Calculated properties

Q: What does HSE06 give for the (100) surface of SrNbNO2 [I4cm] (5.5 Å film)?
A: The VBM depth below vacuum is 5.06 eV.